DFT results

1. tetragonal BiGa$_{2}$Te$_{4}$ (P4/nnc): r2SCAN+rVV10 shear modulus 17 GPa, Young's modulus 41 GPa
2. cubic Co$_{3}$NiSi$_{8}$ (Pm$\bar{3}$m): DFT (r2SCAN) shear modulus 86 GPa, Young's modulus 225 GPa
3. orthorhombic Li$_{5}$YS$_{4}$ (Immm): r2SCAN+rVV10 shear modulus 28 GPa, Young's modulus 69 GPa
4. hexagonal Ca$_{3}$SbBO$_{3}$ (P6$_{3}$/mmc): r2SCAN+rVV10 shear modulus 47 GPa, Young's modulus 115 GPa